Computed values

According to DFT (r2SCAN), a Zn atom (bonded to 4 O; 2.59 Å from the defect) at interstitial H (charge +1; as a hydroxyl; nearest metals Zn at 2.4 Å, Zn at 2.5 Å, Zn at 2.6 Å, Zn at 3.2 Å and Zn at 3.2 Å) in a-Ga-Zn-O (cation ratio Ga:Zn = 1:2) (remark: such values missed their lab check; a learned potential made the glass) has a ⁶⁷Zn quadrupole coupling C_Q (eQV_zz/h) of 24.3 MHz and a quadrupole asymmetry parameter η of 0.41. According to HSE06 on r2SCAN geometries, a Zn atom (bonded to 5 O; 2.37 Å from the defect) at an O vacancy (charge +2; the missing O was bonded to 3 In and 1 Zn; nearest metals Zn at 2.4 Å, In at 2.4 Å, In at 2.5 Å, In at 2.7 Å and In at 2.9 Å) in amorphous oxide with a metal composition of In:Ga:Zn = 1:3:6 (remark: such values missed their lab check; a learned potential made the glass; includes a lasting rearrangement of the glass) has a ⁶⁷Zn quadrupole coupling C_Q (eQV_zz/h) of 36.6 MHz. According to DFT (r2SCAN), a Zn atom (bonded to 4 O; 2.93 Å from the defect) at interstitial H (charge +1; as a hydroxyl; nearest metals Ga at 2.4 Å, Zn at 2.4 Å, Ga at 2.7 Å, Ga at 2.7 Å and Zn at 2.9 Å) in a-Ga-Zn-O (cation ratio Ga:Zn = 1:1) (remark: such values missed their lab check; a learned potential made the glass; includes a lasting rearrangement of the glass) has a ⁶⁷Zn quadrupole coupling C_Q (eQV_zz/h) of 21.0 MHz and a quadrupole asymmetry parameter η of 0.50. At the DFT (r2SCAN) level, a Zn atom (bonded to 4 O; 3.86 Å from the defect) at interstitial H (charge -1; as a hydroxyl; nearest metals Zn at 2.5 Å, Zn at 2.6 Å, Zn at 2.6 Å, Zn at 2.7 Å and In at 2.7 Å) in amorphous In-Zn oxide (In:Zn = 1:5) (remark: such values missed their lab check; a learned potential made the glass; it may ionize in a larger cell; metals trap two of the electrons, and in HSE06 such forms are almost never as stable as charge +1; includes a lasting rearrangement of the glass) shows a ⁶⁷Zn quadrupole coupling C_Q (eQV_zz/h) of -8.1 MHz and a quadrupole asymmetry parameter η of 0.22. At the LAK on r2SCAN geometries level, a Zn atom (bonded to 4 O; to 3 O without the defect; 3.98 Å from the defect) at an O vacancy (charge 0; the missing O was bonded to 1 Ga and 3 Zn; nearest metals Zn at 1.6 Å, Ga at 1.6 Å, Zn at 2.4 Å, Zn at 2.4 Å and Ga at 3.2 Å) in a-Ga-Zn-O (cation ratio Ga:Zn = 1:5) (remark: such values missed their lab check; a learned potential made the glass) shows a ⁶⁷Zn quadrupole coupling C_Q (eQV_zz/h) of -39.7 MHz. At the DFT (r2SCAN) level, a Zn atom (bonded to 4 O at 1.91 to 2.02 Å) in amorphous oxide with a metal composition of In:Ga:Zn = 3:1:1 (pristine, quenched model 6) (remark: such values missed their lab check; a learned potential made the glass) shows a ⁶⁷Zn quadrupole coupling C_Q (eQV_zz/h) of 15.8 MHz and a quadrupole asymmetry parameter η of 0.62. According to DFT (r2SCAN), a Zn atom (neighbours O at 1.93, 1.94 and 2.18 Å; H at 1.61 Å; nearest metal Ga at 2.93 Å; 1.61 Å from the defect) at two interstitial H from a split H2 (charge 0; as one H on metal and a hydroxyl; the metals nearest to either H are Zn at 1.6 Å, Zn at 2.5 Å, In at 2.6 Å, In at 2.6 Å and In at 2.8 Å) in amorphous In-Ga-Zn oxide (In:Ga:Zn = 1:1:2) (remark: such values missed their lab check; a learned potential made the glass) has a ⁶⁷Zn quadrupole coupling C_Q (eQV_zz/h) of 28.9 MHz and a quadrupole asymmetry parameter η of 0.24. At the HSE06 on r2SCAN geometries level, a Zn atom (bonded to 4 O; to 5 O without the defect; 1.96 Å from the defect) at an O vacancy holding one H (charge -1; as H on metal; the missing O was bonded to 1 In and 3 Zn; nearest metals In at 1.7 Å, Zn at 1.9 Å, Zn at 2.0 Å, Zn at 2.2 Å and Zn at 3.1 Å) in a-In-Zn-O (cation ratio In:Zn = 1:3) (remark: such values missed their lab check; a learned potential made the glass; it may ionize in a larger cell; metals trap two of the electrons, and in HSE06 such forms are almost never as stable as charge +1) shows a ⁶⁷Zn quadrupole coupling C_Q (eQV_zz/h) of -17.9 MHz.